DFT results

SevenNet-l3i5 (machine-learned potential) run on monoclinic La4SeS3Cl4 (No. 6) finished: heat of formation = -2.27 eV atom⁻¹
HSE run on cubic Rh2CuPb (No. 225) finished: calculated band gap = 0.00 eV
TM run on HfTi2PtAu2Al3 (Amm2) finished: electronic density of states near the Fermi level (within about 0.2 eV) = 0.421 states/eV per atom
HSE run on trigonal Hf2MoSiC4 (No. 156), +2.25% [1-100] uniaxial strain finished: cell volume per atom = 13.7 Å3/atom